{"compound": "triclinic In3ZnAsTe4", "space_group": "P1", "method": "r²SCAN+D4", "remark": "without LO-TO splitting", "highest zone-center phonon frequency [cm-1]": 222}
{"compound": "monoclinic InAlSe2", "space_group": "Cm", "method": "DFT (PBEsol)", "remark": "doubtful: it relaxed to a cell whose proportions differ from the given one's by over 8%", "shear modulus (Hill average) [GPa]": 29.41, "Young's modulus (Hill average) [GPa]": 74.10, "elastic constant C11 [GPa]": 93.06, "elastic constant C12 [GPa]": 33.52, "elastic constant C13 [GPa]": 29.35, "elastic constant C33 [GPa]": 92.41}
{"compound": "trigonal La2O2Te", "space_group": "P-3m1", "method": "r2SCAN meta-GGA", "mean electron effective mass [m_e]": 0.71}
{"compound": "trigonal TiHfSe3Te", "space_group": "P3m1", "method": "HSE06+D3(BJ)", "calculated band gap [eV]": 0.0}
{"compound": "trigonal PdCsRbC2", "space_group": "P3m1", "method": "PET-OMAD-S (machine-learned potential)", "volume [Å³/atom]": 27}
{"compound": "rhombohedral LuLiC2O6", "space_group": "R-3", "method": "WC", "calculated band gap [eV]": 4.3}
{"compound": "trigonal PtSnNbS6", "space_group": "P3m1", "method": "rVV10", "density of states within about 0.2 eV of the Fermi level [states/eV per atom]": 0.290, "shear modulus (Hill average) [GPa]": 26.77, "Young's modulus (Hill average) [GPa]": 67.07, "elastic constant C11 [GPa]": 146.9, "elastic constant C12 [GPa]": 40.67, "elastic constant C13 [GPa]": 19.79}
{"compound": "ZrNb2WP4", "space_group": "Pmm2", "method": "DFT (PBEsol)", "bulk modulus [GPa]": 198}
{"compound": "rhombohedral IrAuS2", "space_group": "R-3m", "method": "HSE06 hybrid DFT", "calculated band gap [eV]": 2.1}
{"compound": "tetragonal AuNi2MgN", "space_group": "P4/mmm", "method": "r²SCAN+SOC", "density of states within about 0.4 eV of the Fermi level [states/eV per atom]": 0.603}
{"compound": "orthorhombic AgCs2F3", "space_group": "Immm", "method": "DFT (PBEsol)", "lowest optical phonon at the zone centre (negative if imaginary) [cm⁻¹]": -96.89, "mean electronic relative permittivity": 2.855, "long-wavelength refractive index (mean over directions)": 1.690}
{"compound": "rhombohedral SnPb2Br6", "space_group": "R-3m", "method": "r2SCAN meta-GGA", "remark": "doubtful: it includes the strain energy of another functional's geometry", "formation energy [eV/atom]": -1.1}
{"compound": "Fe7Al2", "space_group": "P-3m1", "system": "at 9 GPa", "method": "r2SCAN meta-GGA", "net magnetic moment [μB/atom]": 1.9}
{"compound": "VCoGe", "space_group": "F-43m", "method": "LAK", "calculated smallest direct gap [eV]": 1.640}
{"compound": "In3AlAs2Sb2", "space_group": "Pmm2", "system": "+1% uniaxial strain along [010]", "method": "GW (G0W0@r²SCAN)", "calculated band gap [eV]": 0.5}
{"compound": "monoclinic Zn2HgCd3Te6", "space_group": "Cm", "system": "+2% biaxial strain in the (100) plane", "method": "DFT (PBEsol)", "energy relative to the unstrained cell [meV/atom]": 3.593, "mean in-plane stress, positive in tension [GPa]": 0.884}